Computed values

(2×1) reconstruction of clean Si(001), band of the rock of SiH2 bonded to C and Ge (mixed with the rock of CH3 bonded to Si; one mode per cell) at the reacting site after the step SiH3CH3(g) → SiH2CH3* + H* (at neighbouring atoms of two dimers in one row (bare Ge and bare Ge)), 2.4 nm² cell by r²SCAN+rVV10 (remark: the product may have lower forms) -> wave number (harmonic) 449 1/cm, harmonic vibrational frequency upon H-to-D isotopic substitution 335 1/cm
clean (-111) facet of m-HfO2, band of the skeletal bend at Hf bonded to three Cl and two O (mixed with the antisymmetric Hf-O stretch of O bonded to four Hf; antisymmetric Hf-O stretch of O bonded to three Hf; the lower in wavenumber of 2 such; one mode per cell) at the reacting site after the step HfCl4 → HfCl3* + Cl*, 1.3 nm² cell by PBEsol (remark: such values missed their lab check in r2SCAN+rVV10; the product may have lower forms; less sure, as it couples to atoms that were held) -> wave number (harmonic) 448 1/cm
amorphous SiO2 with 4.1 Si-CH3 per nm², band of the antisymmetric deformation of CH3 bonded to Si (12 modes per cell), 1.5 nm² cell by PBEsol (remark: such values missed their lab check in r2SCAN+rVV10; one small patch, and a learned potential made the glass) -> intensity-weighted harmonic frequency ΣI_iω_i/ΣI_i 1388 1/cm
β-Si3N4(0001) with 6.0 NH2 and 6.0 NH per nm², band of the rock of NH2 bonded to Si (the highest in wavenumber of 3 such; one mode per cell) at the reacting site after the step N-H* + Hf(NMe2)4 → N-Hf(NMe2)3* + HNMe2, 1.5 nm² cell by r²SCAN+rVV10 (remark: such values missed their lab check in r2SCAN+rVV10; the product may have lower forms) -> wave number (harmonic) 924 1/cm